Calculated properties

formula & symmetry & case & method & remark & result \\
\hline
orthorhombic ZrMo2O8 & - & +1% uniaxial strain along [001] & GGA-PBEsol & - & energy relative to the unstrained structure 0.489 meV per atom; stress along the uniaxial loading direction (positive for tension) 0.867 GPa \\
Ge1 N4 Si1 Zn2 & I-42m, tetragonal & -3% uniaxial strain along [001], other dimensions held & AM05 & - & energy relative to the unstrained structure 9.236 meV per atom; stress along the uniaxial loading direction (positive for tension) -9.375 GPa \\
Zn5S2SeTe2 & R3m & +1.5% uniaxial strain along [1-100], other dimensions held & GGA-PBEsol & - & energy relative to the unstrained structure 1.584 meV per atom; stress along the uniaxial loading direction (positive for tension) 1.444 GPa \\
Al1 In1 Sb2 & P-4m2, tetragonal & -1% biaxial strain in the (001) plane & r2SCAN meta-GGA & - & energy relative to the unstrained structure 1.511 meV per atom; average in-plane stress (tensile positive) -0.777 GPa \\
Cs1 K2 O8 P2 Sc1 & P-3m1, trigonal & +1.2% uniaxial strain along [11-20] & PET-OMAD-S (machine-learned potential) & - & energy relative to the unstrained structure 0.894 meV per atom; stress along the uniaxial loading direction (positive for tension) 1.608 GPa \\
Cl1 N3 Pb1 & P21/m, monoclinic & +0.8% uniaxial strain along [001] & r2SCAN meta-GGA & - & energy relative to the unstrained structure 0.118 meV per atom; stress along the uniaxial loading direction (positive for tension) 0.277 GPa \\
In4TeSe2S & Cm & -4.5% biaxial strain in the (100) plane, other dimensions held & DFT-LDA & - & energy relative to the unstrained structure 38.25 meV per atom; average in-plane stress (tensile positive) -5.206 GPa \\
hcp Au & P63/mmc, hexagonal & +1% uniaxial strain along [11-20], other dimensions held & OFR2 & doubtful: the k-mesh, or the interpolation on it, may be too coarse & energy relative to the unstrained structure 1.260 meV per atom; stress along the uniaxial loading direction (positive for tension) 2.324 GPa \\
Ge5 Si3 & Cm, monoclinic & -1% biaxial strain in the (010) plane & DFT-LDA & - & energy relative to the unstrained structure 2.553 meV per atom; average in-plane stress (tensile positive) -1.885 GPa \\
Cd2 S4 Si1 & I-42m, tetragonal & +3% uniaxial strain along [100] & DFT-LDA & - & energy relative to the unstrained structure 1.827 meV per atom; stress along the uniaxial loading direction (positive for tension) 0.929 GPa \\
Cs1 H4 K3 & I4/mmm, tetragonal & +1.6% biaxial strain in the (001) plane & DFT-LDA & - & energy relative to the unstrained structure 1.257 meV per atom; average in-plane stress (tensile positive) 0.573 GPa \\
Ba1 Ni2 P2 & I4/mmm, tetragonal & +3.6% biaxial strain in the (001) plane & CHGNet 0.3.0 (machine-learned potential) & - & energy relative to the unstrained structure 8.984 meV per atom; average in-plane stress (tensile positive) 2.182 GPa \\
MgZn2O3 & P3m1 & +1.5% biaxial strain in the (0001) plane & r2SCAN meta-GGA & - & energy relative to the unstrained structure 4.079 meV per atom; average in-plane stress (tensile positive) 3.878 GPa \\
Pb1 Se2 & I4/mcm, tetragonal & +1.5% uniaxial strain along [100] & optB88-vdW & - & energy relative to the unstrained structure 0.426 meV per atom; stress along the uniaxial loading direction (positive for tension) 0.297 GPa \\
Sc2Se2Te & Immm & +1.5% biaxial strain in the (100) plane, other dimensions held & AM05 & - & energy relative to the unstrained structure 4.047 meV per atom; average in-plane stress (tensile positive) 1.598 GPa \\
L21 MnFe2Si & - & -0.8% biaxial strain in the (110) plane & PET-OMat-S (machine-learned potential) & - & energy relative to the unstrained structure 2.393 meV per atom; average in-plane stress (tensile positive) -4.382 GPa \\
Ca4 S1 Se3 & Cmmm, orthorhombic & -1.2% biaxial strain in the (001) plane & r2SCAN meta-GGA & - & energy relative to the unstrained structure 2.640 meV per atom; average in-plane stress (tensile positive) -1.421 GPa \\
β-CuCNS & P63mc, hexagonal & -1% biaxial strain in the (10-10) plane & MACE-MPA-0 (machine-learned potential) & - & energy relative to the unstrained structure 1.291 meV per atom; average in-plane stress (tensile positive) -1.146 GPa \\
TlScF6 & R-3 & +3.6% uniaxial strain along [0001], other dimensions held & r2SCAN meta-GGA & - & energy relative to the unstrained structure 3.685 meV per atom; stress along the uniaxial loading direction (positive for tension) 2.164 GPa \\
orthorhombic tridymite (SiO2) & C2221, orthorhombic & +2% biaxial strain in the (100) plane & GGA-PBEsol & - & energy relative to the unstrained structure 3.183 meV per atom; average in-plane stress (tensile positive) 1.673 GPa \\
Ge3 Si1 Sn4 & Cm, monoclinic & +1% uniaxial strain along [001] & GGA-PBEsol & - & energy relative to the unstrained structure 0.673 meV per atom; stress along the uniaxial loading direction (positive for tension) 0.825 GPa \\
F1 Ge1 La1 N2 & Cmcm, orthorhombic & -0.8% uniaxial strain along [100] & r2SCAN meta-GGA & - & energy relative to the unstrained structure 0.381 meV per atom; stress along the uniaxial loading direction (positive for tension) -0.964 GPa \\
Li1 Rh2 Zr1 & P4/mmm, tetragonal & +2.4% shear strain between [110] and [001] & MACE-MPA-0 (machine-learned potential) & - & energy relative to the unstrained structure 1.935 meV per atom; shearing stress (τ) 1.676 GPa \\
Ge1 Si1 & P3m1, trigonal & +4.5% biaxial strain in the (0001) plane, other dimensions held & r2SCAN meta-GGA & - & energy relative to the unstrained structure 53.21 meV per atom; average in-plane stress (tensile positive) 7.999 GPa \\